Computed values

La4IrSe2S [P2/m], Cl incorporated on the Se sublattice (ClSe) (site 2 of 2), 1 in every 8 substituted by r²SCAN+SOC -> near-Fermi-level density of states (DOS, window half-width ≈ 0.4 eV) 0.669 states/eV per atom
tin lead sulfide SnPbS2 [Pmmm] by PBEsol -> unit-cell edge length a 4.104 Å, cell parameter along the b axis 5.818 Å, unit cell dimension c 12.34 Å
ordered PdGe0.25Si0.75 [Pm], Sn incorporated on the Si sublattice (SnSi) (site 3 of 3), 1 in every 12 substituted by PET-OMat-S (machine-learned potential) -> substitution energy 0.19 eV
In3NAsSb [Cm], neutral In vacancy (VIn) (site 2 of 3), pure-element reservoirs, 36-atom supercell by r2SCAN -> formation enthalpy 2.07 eV
V8Au [I4/mmm] by HISS -> calculated band gap 0.00 eV
Bi8O8TeS3 [C2/m] by MACE-MPA-0 (machine-learned potential) -> V/N 18.8 A^3/atom
Ru2FeAl intermetallic [R-3m], Hf incorporated on the Fe sublattice (HfFe), 1 in every 8 substituted by MACE-MPA-0 (machine-learned potential) -> substitution energy -2.17 eV
c-Zr3N4 [I-43d], neutral N vacancy (VN), Zr-rich case, periodic cell with 28 atoms by r2SCAN -> formation enthalpy 0.14 eV
TaIrAl intermetallic [P-62m], Pt incorporated on the Ir sublattice (PtIr) (next to 6 Al, 2 Ir and 3 Ta), 1 in every 9 substituted by WC -> near-Fermi-level density of states (DOS, window half-width ≈ 0.4 eV) 0.452 states/eV per atom
hafnium tantalum carbide Hf3Ta4C7 [P-1], Zr incorporated on the Hf sublattice (ZrHf) (site 2 of 2), 1 in every 6 substituted by PBEsol -> near-Fermi-level density of states (DOS, window half-width ≈ 0.4 eV) 0.271 states/eV per atom
Rh3Cu7 intermetallic [C2/m], (110)-oriented surface, t_film = 3.5 Å by r²SCAN+D3(BJ)-ATM -> near-Fermi-level density of states (DOS, window half-width ≈ 0.2 eV) 1.166 states/eV per atom
HfVAu4 intermetallic [P4/mmm], (101)-oriented surface, t_film = 12.8 Å by LDA -> net magnetic moment μ 0.37 μB/atom
NbW7 intermetallic [R-3m] by r2SCAN -> near-Fermi-level density of states (DOS, window half-width ≈ 0.4 eV) 0.381 states/eV per atom
V5WRu4 intermetallic [P4/mmm], (110)-oriented surface, t_film = 8.5 Å by r2SCAN -> workfunction 4.77 eV
magnesium zinc nickel oxide Mg4ZnNi3O8 [P-6m2] by AM05+U -> net magnetic moment μ 0.38 μB/atom
Ti4Mo intermetallic [P21/m] by EAM (force field) (remark: doubtful: it relaxed to a cell whose proportions differ from the given one's by over 8%; without LO-TO splitting) -> highest phonon wavenumber at q = 0 (without LO–TO splitting) 303 cm-1
CaFe2Al3 [Cmcm] by r2SCAN -> near-Fermi-level density of states (DOS, window half-width ≈ 0.4 eV) 0.533 states/eV per atom, DOS spin polarization near E_F -19.03 %, maximum spin magnetic moment on a single atom 1.891 μB
lanthanum palladium phosphide La2Pd4P3 [I-4m2], (100)-oriented surface, t_film = 8.3 Å by HSE06 -> calculated band gap 0.00 eV
barium indium germanide Ba3In2Ge4 [C2/m] by LDA -> near-Fermi-level density of states (DOS, window half-width ≈ 0.2 eV) 0.151 states/eV per atom
ordered W0.5Mo0.5S2 [Cm], ultrathin sheet, 2L by rev-vdW-DF2 (remark: doubtful) -> CBM depth below vacuum 4.38 eV
TiVRuSn intermetallic [F-43m] by MACE-MPA-0 (machine-learned potential) (remark: without LO-TO splitting) -> highest phonon wavenumber at q = 0 (without LO–TO splitting) 240 cm-1
vanadium manganese germanide V5Mn6Ge [Cmmm], (010)-oriented surface, t_film = 6.0 Å by PBEsol+DMFT -> maximum long-time d-shell magnetic moment in the paramagnetic phase 2.435 μB, maximum instantaneous local moment of a d shell 3.015 μB
ZrTiAs2 [R3m], (11-20) surface, 7.3 Å film by PBEsol -> workfunction 4.16 eV
ordered In0.25Al0.75P0.25As0.75 [Pmm2], Zn incorporated on the In sublattice (ZnIn), 1 in every 4 substituted by HSE06 (remark: doubtful: the moment doesn't fit the electron count, so bands are partly filled on this k-mesh) -> calculated largest E_g near the Fermi energy 1.542 eV, calculated HOMO-LUMO energy gap ΔE_HL 0.000 eV, net μ_spin per cell 0.742 μB, maximum spin magnetic moment on a single atom 0.109 μB